Li8Fe2Pd9 (P-3m1); DFT (r2SCAN) (remark: the magnetic order is undecided); net moment 0.0 μB/atom
PdI2Br (C2, no. 5); r2SCAN+rVV10; net moment 0.0 μB/atom
Zr3Pt4Sb4 (I-42m, no. 121); DFT (r2SCAN); net moment 0.0 μB/atom
Na2AgSb (F-43m, no. 216); r2SCAN+rVV10; net moment 0.0 μB/atom